Compound, Symmetry, Case, Functional, Electron affinity χ [eV]
magnesium indium selenide, R-3m, "2D sheet, 2 layers", rev-vdW-DF2, 5.0
Al2NP(11-20), R3m, 8.6 Å film, GGA-PBEsol, 4.4